Computed values

At the r2SCAN level, CaNi4P3 [P4/mmm] shows a shear modulus of 74.9 GPa, a Young's modulus of 192 GPa, a Poisson ratio of 0.28, a density of 5.80 g/cm³, a hydrostatic bulk modulus of 145 GPa and a universal anisotropy index of 0.19.

According to r2SCAN, CaRu$_{2}$P$_{2}$ [I4/mmm, tetragonal] has a shear modulus of 81.8 GPa, a Young's modulus of 194 GPa, a Poisson ratio of 0.19, a density of 6.24 g/cm³, a hydrostatic bulk modulus of 83.1 GPa and a universal anisotropy index of 1.6.

According to r2SCAN, SrIr$_{2}$Al$_{10}$ [Cmcm, orthorhombic] has a shear modulus of 83.5 GPa, a Young's modulus of 203 GPa, a Poisson ratio of 0.22, a density of 5.73 g/cm³, a hydrostatic bulk modulus of 119 GPa and a universal anisotropy index of 0.01.

Experiment gives Na2Ge2S5 (orthorhombic) a density of 2.71 g/cm³ (calculated from lattice parameters, X-ray). At the r2SCAN level, Na$_{2}$Ge$_{2}$S$_{5}$ [Cmcm, orthorhombic] shows a shear modulus of 7.3 GPa, a Young's modulus of 19.5 GPa, a Poisson ratio of 0.34, a density of 2.65 g/cm³, a hydrostatic bulk modulus of 20.1 GPa and a universal anisotropy index of 1.7.

At the r2SCAN level, SrNb4O8 [Cm] shows a shear modulus of 97.9 GPa, a Young's modulus of 246 GPa, a Poisson ratio of 0.25, a density of 5.93 g/cm³, a hydrostatic bulk modulus of 163 GPa and a universal anisotropy index of 0.23.

Measurements on Cu0.5In2.5S4 (alloy, spinel, Fd-3m) find a density of 4.85 g/cm³ (X-ray density). At the r2SCAN level, CuIn$_{5}$S$_{8}$ thiospinel shows a shear modulus of 28.8 GPa, a Young's modulus of 76.7 GPa, a Poisson ratio of 0.33, a density of 4.81 g/cm³, a hydrostatic bulk modulus of 76.5 GPa and a universal anisotropy index of 1.2.

According to r2SCAN, Zr2Fe2Si2C [C2/m] has a shear modulus of 101 GPa, a Young's modulus of 252 GPa, a Poisson ratio of 0.25, a density of 6.14 g/cm³, a hydrostatic bulk modulus of 167 GPa and a universal anisotropy index of 0.60.

According to r2SCAN, Ti$_{3}$MoN$_{4}$ [Pm-3m, cubic] has a shear modulus of 166 GPa, a Young's modulus of 422 GPa, a Poisson ratio of 0.27, a density of 6.37 g/cm³, a hydrostatic bulk modulus of 312 GPa and a universal anisotropy index of 0.22.

At the r2SCAN level, LuBiO$_{4}$ [C2/c, monoclinic] shows a shear modulus of 58.1 GPa, a Young's modulus of 154 GPa, a Poisson ratio of 0.33, a density of 9.75 g/cm³, a hydrostatic bulk modulus of 146 GPa and a universal anisotropy index of 1.3.

According to r2SCAN, SrAuZn$_{2}$Si [I4mm, tetragonal] has a shear modulus of 39.5 GPa, a Young's modulus of 101 GPa, a Poisson ratio of 0.28, a density of 7.41 g/cm³, a hydrostatic bulk modulus of 77.5 GPa and a universal anisotropy index of 0.24.

According to r2SCAN, ScPdP [Pnma, orthorhombic] has a shear modulus of 74.9 GPa, a Young's modulus of 192 GPa, a Poisson ratio of 0.28, a density of 6.40 g/cm³, a hydrostatic bulk modulus of 145 GPa and a universal anisotropy index of 0.13.

According to r2SCAN, Rb2UOs3O12 [C2] has a shear modulus of 68.1 GPa, a Young's modulus of 169 GPa, a Poisson ratio of 0.24, a density of 7.00 g/cm³, a hydrostatic bulk modulus of 105 GPa and a universal anisotropy index of 0.37.

At the r2SCAN level, BaCu$_{2}$P$_{4}$ [Fddd, orthorhombic] shows a shear modulus of 45.8 GPa, a Young's modulus of 116 GPa, a Poisson ratio of 0.26, a density of 4.91 g/cm³, a hydrostatic bulk modulus of 80.9 GPa and a universal anisotropy index of 0.18.

According to r2SCAN, Sc$_{4}$SnAsTe$_{2}$ [P2/m, monoclinic] has a shear modulus of 43.9 GPa, a Young's modulus of 109 GPa, a Poisson ratio of 0.24, a density of 5.36 g/cm³, a hydrostatic bulk modulus of 70.2 GPa and a universal anisotropy index of 0.59.

At the r2SCAN+rVV10 level, Ba$_{4}$As$_{2}$O [Cmce, orthorhombic] shows a shear modulus of 21.4 GPa, a Young's modulus of 55.1 GPa, a Poisson ratio of 0.28, a density of 5.21 g/cm³, a hydrostatic bulk modulus of 42.7 GPa and a universal anisotropy index of 0.47.

At the r2SCAN level, La$_{5}$Ni$_{2}$Al$_{3}$ [Cmcm, orthorhombic] shows a shear modulus of 20.8 GPa, a Young's modulus of 55.2 GPa, a Poisson ratio of 0.32, a density of 5.78 g/cm³, a hydrostatic bulk modulus of 52.3 GPa and a universal anisotropy index of 1.6.

According to r2SCAN+rVV10, MnInSn2S5 [P21] has a shear modulus of 9.7 GPa, a Young's modulus of 25.9 GPa, a Poisson ratio of 0.33, a density of 4.35 g/cm³, a hydrostatic bulk modulus of 24.7 GPa and a universal anisotropy index of 9.2.

According to r2SCAN, Pd4PtIn [Cmmm] has a shear modulus of 49.3 GPa, a Young's modulus of 136 GPa, a Poisson ratio of 0.37, a density of 13 g/cm³, a hydrostatic bulk modulus of 181 GPa and a universal anisotropy index of 1.6.

At the r2SCAN level, Mn$_{3}$AlC$_{2}$ [P6$_{3}$/mmc, hexagonal] shows a shear modulus of 118 GPa, a Young's modulus of 289 GPa, a Poisson ratio of 0.23, a density of 5.69 g/cm³, a hydrostatic bulk modulus of 177 GPa and a universal anisotropy index of 0.11.

At the r2SCAN+rVV10 level, C$_{4}$H$_{8}$Br$_{2}$CdN$_{8}$ [P2$_{1}$/c, monoclinic] shows a shear modulus of 9.0 GPa, a Young's modulus of 23.5 GPa, a Poisson ratio of 0.31, a density of 2.66 g/cm³, a hydrostatic bulk modulus of 17.1 GPa and a universal anisotropy index of 3.2.

At the r2SCAN level, ZrFe$_{4}$Al$_{8}$ [I4/mmm, tetragonal] shows a shear modulus of 94.9 GPa, a Young's modulus of 228 GPa, a Poisson ratio of 0.20, a density of 4.81 g/cm³, a hydrostatic bulk modulus of 128 GPa and a universal anisotropy index of 0.32.

At the r2SCAN level, La$_{3}$Al$_{2}$O$_{7}$ [I4/mmm, tetragonal] shows a shear modulus of 107 GPa, a Young's modulus of 271 GPa, a Poisson ratio of 0.26, a density of 6.73 g/cm³, a hydrostatic bulk modulus of 189 GPa and a universal anisotropy index of 0.12.

At the r2SCAN level, LaNiCu$_{4}$ [P-6m2, hexagonal] shows a shear modulus of 41.4 GPa, a Young's modulus of 111 GPa, a Poisson ratio of 0.34, a density of 8.29 g/cm³, a hydrostatic bulk modulus of 117 GPa and a universal anisotropy index of 0.12.

According to r2SCAN, BaSr$_{2}$CaAg [P4/mmm, tetragonal] has a shear modulus of 9.8 GPa, a Young's modulus of 24.6 GPa, a Poisson ratio of 0.26, a density of 3.17 g/cm³, a hydrostatic bulk modulus of 17.0 GPa and a universal anisotropy index of 0.17.